First-principles data

compound & system & functional & remark & result \\
\hline
amorphous In-Ga oxide (In:Ga = 1:1) & In atom (bonded to 6 O; 2.94 Å from the defect) at an O vacancy holding two H (charge +2; as one H on metal and a hydroxyl; the missing O was bonded to 3 Ga; nearest metals Ga at 1.9 Å, Ga at 2.0 Å, Ga at 2.4 Å, In at 3.3 Å and Ga at 3.3 Å) & r²SCAN & such values missed their lab check, which had only other elements; a learned potential made the glass; the sign means little, as η is near 1 & ¹¹⁵In NMR quadrupolar coupling parameter C_Q 68 MHz; asymmetry parameter of the nuclear quadrupole interaction 0.96 \\
amorphous In-Ga-Zn-O (In:Ga:Zn = 3:1:1) & In atom (with a share of the trapped electrons; neighbours O at 2.15, 2.17 and 2.26 Å; nearest metal Zn at 2.52 Å; 2.68 Å from the defect) at interstitial H (charge -1; as a hydroxyl; nearest metals In at 2.4 Å, In at 2.7 Å, In at 2.7 Å, In at 3.0 Å and Ga at 3.2 Å) & r²SCAN & such values missed their lab check, which had only other elements; a learned potential made the glass; the structure isn't a minimum in HSE06; it may ionize in a larger cell; metals trap two of the electrons, and in HSE06 such forms are almost never as stable as charge +1 & ¹¹⁵In NMR quadrupolar coupling parameter C_Q -297 MHz; asymmetry parameter of the nuclear quadrupole interaction 0.86 \\
amorphous In-Ga-Zn-O (In:Ga:Zn = 1:3:2) & In atom (bonded to 6 O at 2.17 to 2.32 Å), defect-free, melt-quenched sample 6 & HSE06 on r²SCAN geometries & such values missed their lab check, which had only other elements; a learned potential made the glass & ¹¹⁵In NMR quadrupolar coupling parameter C_Q -86 MHz \\
amorphous In-Ga-Zn-O (In:Ga:Zn = 10:1:1) & In atom (with a share of the trapped electrons; neighbours O at 2.04, 2.29, 2.41 and 2.55 Å; nearest metal In at 2.98 Å; 2.51 Å from the defect) at interstitial H (charge -1; as a hydroxyl; nearest metals In at 2.5 Å, In at 2.6 Å, In at 2.7 Å, In at 2.7 Å and In at 3.0 Å) & HSE06 on r²SCAN geometries & such values missed their lab check, which had only other elements; a learned potential made the glass; it may ionize in a larger cell; metals trap two of the electrons, and in HSE06 such forms are almost never as stable as charge +1; includes a lasting rearrangement of the glass & ¹¹⁵In NMR quadrupolar coupling parameter C_Q -546 MHz; asymmetry parameter of the nuclear quadrupole interaction 0.21 \\